Computed values

W (Im-3m), ordered substitutional alloy with Sn occupying 1/16 of the W sites, neutral W15Sn cell of symmetry Pm-3m / r2SCAN meta-GGA / mean lattice parameter ⟨a⟩ (host-cell basis) 3.181 Å